Computed values

Sc2MnRh5B2 (space group P4/mbm, #127)
functional: DFT (r2SCAN)
remark: the magnetic order is undecided
magnetization M: 0.4 μB/atom

CdTe (space group I4/m)
functional: DFT (PBE)
magnetization M: 0.0 μB/atom